Within HSE06+D3, monoclinic Nb2MoO7 (niobium molybdenum oxide) [C2/c, #15] is found to have a formation energy from the elements of -2.4 eV per atom.
Ni2O(SO4)2·9H2O [P1] was studied in r²SCAN+rVV10, where its formation energy from the elements equals -1.1 eV per atom.
Within r²SCAN, orthorhombic Be2N2OSi [Pmc2_1, #26] is found to have a formation energy from the elements of -1.9 eV per atom.
monoclinic Fe6Li9O32P8V [Pm, #6] was studied in HSE, where its formation energy from the elements equals -2.3 eV per atom.
Cu5TeS4 [R3m] was studied in r²SCAN+rVV10, where its formation energy from the elements equals -0.2 eV per atom.
Within r²SCAN, orthorhombic SrRhN4 (strontium rhodium nitride) [Fmmm, #69] is found to have a formation energy from the elements of -0.3 eV per atom.
Within r²SCAN+rVV10, orthorhombic HfMoO5 (hafnium molybdenum oxide) [Pbcm, #57] is found to have a formation energy from the elements of -2.7 eV per atom.
monoclinic AgBi2O6Sb [P2_1/c, #14] was studied in r²SCAN+rVV10, where its formation energy from the elements equals -1.3 eV per atom.
triclinic ZnHfN (zinc hafnium nitride) [P1, #1] was studied in r²SCAN, where its formation energy from the elements equals -1.2 eV per atom.
monoclinic Tc5RuSb (technetium ruthenium antimonide) [P2_1/m, #11] was studied in r²SCAN, where its formation energy from the elements equals 0.0 eV per atom.
monoclinic ScMg2Si2 (scandium magnesium silicide) [P2_1/c, #14] was studied in r²SCAN, where its formation energy from the elements equals -0.4 eV per atom.
Within r²SCAN+rVV10, monoclinic AsIrS3 [P2/m, #10] is found to have a formation energy from the elements of -0.4 eV per atom.